DFT results

I loss from adsorbed ScI3 to give ScI2* and I* on the Al/Sc termination of Al3Sc(111) after preadsorption of 3.4 CH3CH(CH2)CH3/nm², 1.16 nm² surface supercell / r2SCAN+rVV10//rev-vdW-DF2 (remark: the same calculation in rev-vdW-DF2 missed its lab check on clean surfaces' barriers; the layer rearranges into a higher form than its reference, and a lower one may exist; the barrier may be too high, as the path starts above the reactants' lowest state; the saddle has no imaginary mode on a rigid slab) / E_TS − E_IS, with the adsorbed reactant as initial state 0.46 eV
reaction Hf(MeCp)2(CH3)* → Hf(MeCp)(CH3)* + (MeCp)* on Si-terminated HfSi(210) (axes b < c < a) / RPBE//rev-vdW-DF2 / E_TS − E_IS, with the adsorbed reactant as initial state 0.30 eV